First-principles data

Q: What does r2SCAN give for tetragonal Al4 Ga1 Pd3 Sr2 in No. 115?
A: The lightness in the CIE L*a*b* color space is 88, the CIELAB a* (+ red, − green) is -4, the color parameter b* is 8 and the chroma C* is 9.